We ran transition-state theory on rev-vdW-DF2//r²SCAN+rVV10 (no better than guessing on published processes) on the initial uptake of tetrakis(dimethylamido)hafnium after the inhibitor acetic acid (100 Pa; a full layer wherever it stays) on bare W(110) versus methylated amorphous SiO$_{2}$ (SiOCH model) with 2.8 Si-CH$_{3}$ per nm² and 1.4 OH per nm² (gas-phase precursor at a pressure of 10 Pa) (remark: this method missed its lab check on sticking probabilities; first steps on ideal surfaces, not a film's selectivity; one patch of a glass that a learned potential made; the slab may have a lower form; this approach missed its lab check on selectivity; uptake on SiOCH is rough; uptake on W(110) is rough) and found that its log10 of the uptake rate on W(110) over that on SiOCH (150 °C) is -30.1, its log10 of the uptake rate on W(110) over that on SiOCH (250 °C) is -24.6 and its log10 of the uptake rate on W(110) over that on SiOCH (350 °C) is -20.9.